When NiAs-type AlAs (+2.4% biaxial strain in (0001), no Poisson relaxation) is calculated with LDA, the lowest optical phonon at the zone centre (negative if imaginary) is 144.6 cm⁻¹.
When PdSiS3 [C2/m] (ε_[010] = -0.75%, uniaxial) is calculated with r2SCAN+rVV10, the lattice constant a is 14.02 Å, the lattice constant b is 3.377 Å, the lattice constant c is 9.118 Å, the density is 3.707 g/cm³, the mean distance to the nearest neighbour is 2.178 Å and the shortest distance from Si to its first shell of neighbours is 2.135 Å.
We ran HSE06+D3(BJ) on Sn4S7Se [Cm] and found that its computed band gap is 1.8 eV.
When TiNbV4 [F-43m] (on the lattice of TiNbCr4) is calculated with HSE06, the lowest optical phonon at the zone centre (negative if imaginary) is 164.9 cm⁻¹.
We ran PBEsol on Ba2AsTaO6 [Fm-3m] and found that its transverse speed of sound in a polycrystal is 3.204 km/s and its elastic Debye temperature is 440.8 K.
We ran r²SCAN on Cd7SeTe6 [R3m] and found that its volume is 34 Å³ per atom.
We ran LDA on MnTe2 [P-3m1] (remark: doubtful) and found that its formation energy is -0.1 eV per atom. Measurements on MnTe2 (Pa-3) find a formation enthalpy of -125.6 kJ/mol, or -0.4339 eV/atom.
When Zr5Ta3 [P4/mmm] (fixed Ta3Nb5 cell) is calculated with r²SCAN, the density of states within about 0.2 eV of the Fermi level is 1.470 states/eV per atom.
We ran PBEsol on Mo3Ta2N5 [P-6m2] and found that its density of states within about 0.2 eV of the Fermi level is 0.415 states/eV per atom, its shear modulus (Hill average) is 200.2 GPa, its Young's modulus (Hill average) is 508.1 GPa, its elastic constant C11 is 645.9 GPa, its elastic constant C12 is 173.9 GPa and its elastic constant C13 is 230.2 GPa.
When W5HfTa2 [Pmm2] is calculated with MS-B86bl, the formation energy is 0.1 eV per atom.
When Co5MnP [P4/mmm] is calculated with r²SCAN (remark: doubtful; without LO-TO splitting), the highest zone-center phonon frequency is 371 cm⁻¹.
We ran PET-OMat-S (machine-learned potential) on Ti4Te3Se [C2] and found that its volume is 20 Å³ per atom.
When Sn2S2SeTe [P3m1] is calculated with rVV10, the volume is 27 Å³ per atom.
We ran HSE06 on PtPdTe2 [C2/m] and found that its computed band gap is 0.0 eV.
When ScCd3AlO6 [R3m] (at 8 GPa) is calculated with PBEsol, the volume is 13 Å³ per atom.
We ran HSE06 on NiCuHf [I4mm] and found that its density of states within about 0.2 eV of the Fermi level is 0.282 states/eV per atom and its mean Fermi velocity is 6.453 10⁵ m/s.
We ran PET-MAD-S 1.6 (machine-learned potential) on NbTa2C2Si [I4mm] and found that its elastic constant C44 is 57.95 GPa, its Poisson's ratio (Hill average) is 0.305, its longitudinal speed of sound in a polycrystal is 5.756 km/s, its transverse speed of sound in a polycrystal is 3.050 km/s and its elastic Debye temperature is 421.9 K.
We ran WC on Ga2Li2SeS3 [C2] and found that its mean electron effective mass is 0.30 electron masses.
We ran PBEsol on Zr2N [P4_2/mnm] and found that its volume is 16 Å³ per atom.
We ran PBEsol on CuRhZrSc [F-43m] (biaxially strained by +0.75% in the (001) plane) and found that its density of states within about 0.2 eV of the Fermi level is 0.752 states/eV per atom, its mean Fermi velocity is 3.893 10⁵ m/s, its energy relative to the unstrained cell is 0.792 meV/atom and its mean in-plane stress, positive in tension is 1.027 GPa.
We ran HSEsol+SOC on ZnHgAl [P4/nmm] and found that its computed band gap is 0.0 eV.
We ran Stillinger-Weber (force field) on Zn2Cd3S4Se [R3m] (ε_[11-20] = -1%, uniaxial) and found that its energy relative to the unstrained cell is 0.766 meV/atom and its uniaxial stress, positive in tension is -1.042 GPa.
We ran r2SCAN+D3(BJ)+SOC on half-Heusler IrZrSb and found that its volume is 21 Å³ per atom.
We ran HSE06 on Ga2Ag2La [I4/mmm] (remark: without LO-TO splitting) and found that its highest zone-center phonon frequency is 220 cm⁻¹.
When MgCd2ZnSe4 [P-42m] is calculated with PBEsol, the hole mass (harmonic mean over directions) is 0.251 m_e, the shear modulus (Hill average) is 17.61 GPa, the Young's modulus (Hill average) is 47.60 GPa, the elastic constant C11 is 68.28 GPa and the elastic constant C12 is 46.53 GPa.
When ZnCsSb [F-43m] is calculated with PET-OMat-S (machine-learned potential) (remark: without LO-TO splitting), the highest zone-center phonon frequency is 99 cm⁻¹.
We ran HSEsol on Ni2Co2Ru [C2/m] and found that its net magnetic moment is 1.4 μB per atom.
We ran DD-r2SCANH on ZrSe2I2 [C2/m] and found that its computed band gap is 2.3 eV.
When C2SbO3 [C2/m] is calculated with r2SCAN+D4, the hole mass (harmonic mean over directions) is 0.734 m_e.
We ran r²SCAN on MgHg3SSe3 [Pm] and found that its computed band gap is 0.2 eV.
We ran PET-OMat-S (machine-learned potential) on GaInO3 II (ε_[11-20] = -2.25%, uniaxial) and found that its energy relative to the unstrained cell is 3.368 meV/atom and its uniaxial stress, positive in tension is -4.082 GPa.
When In2BiSbS4 [P2/m] is calculated with WC (remark: doubtful: it includes the strain energy of another functional's geometry), the formation energy is -0.3 eV per atom.